Simulation summary

- In3Au2Pd [Cmmm, orthorhombic]: PET-OMAD-S (machine-learned potential) (remark: doubtful: it relaxed to a cell whose proportions differ from the given one's by over 8%) volume per atom 20.5 Å3/atom
- ordered In0.5Ga0.5Sb [Cm, monoclinic], Cm order with 54% unlike pairs: DFT (PBEsol) volume per atom 31.6 Å3/atom
- Mo2WCr3N6 [Cm, monoclinic]: DFT (PBEsol) volume per atom 8.9 Å3/atom
- antiperovskite TlTi3C: DFT (PBE) volume per atom 15.4 Å3/atom
- Rh2PtRu3 [P3m1, trigonal], -2% biaxial strain in the (0001) plane: DFT (LDA) volume per atom 13.1 Å3/atom
- Gd2SiWO8 [I-4, tetragonal], at 4 GPa: DFT (PBEsol) volume per atom 11.6 Å3/atom
- Ru2PtNi [P3m1], -0.5% biaxial strain in the (0001) plane: PET-OMAD-S (machine-learned potential) volume per atom 13.1 Å3/atom
- CuSiSb2 [P4/mmm, tetragonal], at 4 GPa: PET-OMAD-S (machine-learned potential) volume per atom 18.6 Å3/atom